[CCSD(T)//ωB97X-D3(BJ)] gaseous LaBr2, name: lanthanum dibromide: IP_vert = 6.01 eV
[r2SCAN-D4//ωB97X-D3(BJ)] gaseous Mg(CF3)Cl, name: chloro(trifluoromethyl)magnesium (remark: not checked against measurements): IP_vert = 10.39 eV, adiabatic ionisation potential (AIP) = 9.67 eV, vertical first electron affinity = 0.50 eV, adiabatic electron affinity (AEA) = 1.33 eV, VDE (anion) = 2.01 eV
[B2GP-PLYP-D3(BJ)//ωB97X-D3(BJ)] gaseous thiophene: IP_vert = 9.02 eV, adiabatic ionisation potential (AIP) = 8.76 eV
[r2SCAN-D4//ωB97X-D3(BJ)] gaseous SnF2(NH2)2, name: diamidodifluorotin (remark: not checked against measurements): IP_vert = 10.05 eV, adiabatic ionisation potential (AIP) = 9.47 eV, vertical first electron affinity = 0.24 eV, adiabatic electron affinity (AEA) = 1.31 eV, VDE (anion) = 2.50 eV